When Zr2SnHfO8 (zirconium tin hafnium oxide) in I-42m is calculated with r2SCAN, the hole mass (harmonic mean over directions) is 1.641 m_e.

We ran PBEsol on ordered Zr0.5Ti0.5O2 in P-4m2 (remark: doubtful) and found that its hole mass (harmonic mean over directions) is 1.541 m_e.

We ran vdW-DF-cx on InGa2Al2P5 (indium gallium aluminum phosphide) in Imm2 and found that its hole mass (harmonic mean over directions) is 0.252 m_e.

When Hg2CrO4 (mercury chromium oxide) in C2/c (at the lattice parameters of Hg2MoO4) is calculated with PBEsol, the hole mass (harmonic mean over directions) is 0.541 m_e.